Calculated properties

r²SCAN+rVV10 run on strontium zirconium selenide (SrZr4Se8) (space group R-3m, no. 166) finished: mean Sr Bader volume = 19.4 Å3, mean Zr Bader volume = 13.7 Å3, mean Se Bader volume = 35.2 Å3
r²SCAN run on Ti-V-Ir compound Ti3VIr2 (space group Pmmm, no. 47) finished: mean Ti Bader volume = 10.0 Å3, mean V Bader volume = 16.0 Å3, mean Ir Bader volume = 21.8 Å3
r²SCAN run on Mg2PSe (space group Cm, no. 8) finished: mean Mg Bader volume = 6.9 Å3, mean P Bader volume = 36.7 Å3, mean Se Bader volume = 46.1 Å3
r²SCAN run on Mo-Al compound Mo4Al17 (space group C2/c, no. 15) finished: mean Mo Bader volume = 26.5 Å3, mean Al Bader volume = 12.5 Å3
r²SCAN+rVV10 run on C10H8N4 (space group P-1, no. 2) finished: mean C Bader volume = 9.9 Å3, mean H Bader volume = 6.2 Å3, mean N Bader volume = 14.8 Å3
r²SCAN+rVV10 run on C8H18BrNO2SZn (space group P-1, no. 2) finished: mean Br Bader volume = 41.4 Å3
r²SCAN+rVV10 run on Hg2PdBr8 (space group C2/m) finished: mean Hg Bader volume = 23.5 Å3, mean Pd Bader volume = 14.4 Å3, mean Br Bader volume = 33.3 Å3
r²SCAN run on calcium niobium oxide (CaNbO3) (space group R3c, no. 161) finished: mean Ca Bader volume = 12.2 Å3, mean Nb Bader volume = 9.9 Å3, mean O Bader volume = 13.3 Å3
r²SCAN run on NiRhZn2 (space group P4/mmm) finished: mean Ni Bader volume = 12.3 Å3, mean Rh Bader volume = 16.1 Å3, mean Zn Bader volume = 10.8 Å3
r²SCAN+U run on calcium bismuth chromium oxide (CaBiCr2O8) (space group F222, no. 22) finished: mean Ca Bader volume = 11.5 Å3, mean Bi Bader volume = 16.1 Å3, mean Cr Bader volume = 7.3 Å3, mean O Bader volume = 15.5 Å3
r²SCAN run on Ce-Pt compound CePt2 (space group Fd-3m, no. 227) finished: mean Ce Bader volume = 18.9 Å3, mean Pt Bader volume = 19.8 Å3
r²SCAN+rVV10 run on dicesium disulfide (space group P41212, no. 92) finished: mean Cs Bader volume = 39.7 Å3, mean S Bader volume = 35.4 Å3
r²SCAN run on yttrium ruthenium zinc carbide (Y2Ru2Zn2C) (space group C2/m, no. 12) finished: mean Y Bader volume = 15.5 Å3, mean Ru Bader volume = 19.8 Å3, mean Zn Bader volume = 19.1 Å3, mean C Bader volume = 12.3 Å3
r²SCAN run on cubic barium cerate finished: mean Ba Bader volume = 25.7 Å3, mean Ce Bader volume = 15.0 Å3, mean O Bader volume = 15.7 Å3
r²SCAN run on cobalt manganese sulfide (CoMnS4) (space group P21/c, no. 14) finished: mean Co Bader volume = 10.7 Å3, mean Mn Bader volume = 11.0 Å3, mean S Bader volume = 19.6 Å3
r²SCAN+U run on CaMnGe2O7 (space group C2) finished: mean Ca Bader volume = 11.5 Å3, mean Mn Bader volume = 6.9 Å3, mean Ge Bader volume = 7.7 Å3, mean O Bader volume = 13.7 Å3